Calculated properties

Calculations on Pb4S2SeTe (P3m1) with DFT (PBEsol) yield an electron band mass of 0.41 mₑ.
With rVV10, we obtain for monoclinic C₄Cl₆ (C2/m) (remark: doubtful) an electron band mass of 1.50 mₑ.
With TASK, we obtain for monoclinic Al₂SeSCl₂ (Pm) (+2.4% uniaxial strain along [010]) (remark: doubtful) an electron band mass of 0.46 mₑ.
Calculations on triclinic Li₂ZnBr₂I₂ (P1) (+1% uniaxial strain along [010]) with GLLB-SC yield an electron band mass of 0.50 mₑ.